Computed values

Within r2SCAN+D3(BJ), Ba₂OsO₆ [#164] is found to have a ΔHf of -2.16 eV atom⁻¹.

Within PBEsol, La₂Cu₄Zn₃Hg [#21] is found to have a mean separation ⟨d⟩ between mercury and its 4 closest neighbors of 2.635 Å.

Within LDA, GaAl₂SbP₂ [#8] is found to have a theoretical direct band gap of 0.769 eV.

Within HSE06, MgCd₂HgSe₄ [#121] (+2.4% biaxial strain in the (001) plane) is found to have an out-of-plane strain normal to (001) of -3.387 %.

Mn₂CoSn [#216] (+1% biaxial strain in the (111) plane) was studied in r2SCAN (remark: without LO-TO splitting), where its highest Γ-point phonon frequency equals 247 cm⁻¹.

Within PBEsol, NbPdAl [#107] is found to have an average DOS within approximately ±0.2 eV of the Fermi level of 0.335 states/eV per atom, an average Fermi velocity of 5.087 10⁵ m/s, a Voigt–Reuss–Hill shear modulus of 85.09 GPa, a Young's modulus (Voigt–Reuss–Hill average) of 220.7 GPa, an elastic stiffness constant C11 of 292.4 GPa and an elastic stiffness constant C12 of 109.1 GPa.

Na2CdS2 [P3m1] was studied in PBEsol (remark: doubtful), where its average electronic part of the relative permittivity equals 5.333, its direction-averaged lattice contribution to the thermal conductivity at 300 K equals 1.587 W/m-K, its basal-plane (⊥ c) lattice thermal conductivity at T = 300 K equals 1.849 W/m-K, its phonon thermal conductivity along the c-axis at 300 K equals 1.063 W/m-K, its average lattice thermal conductivity of the isotopically pure crystal at 300 K equals 1.595 W/m-K and its polarization-averaged long-wavelength refractive index equals 2.309.

Within r2SCAN, ScNi2Si [P63/mmc] is found to have an average DOS within approximately ±0.2 eV of the Fermi level of 0.486 states/eV per atom.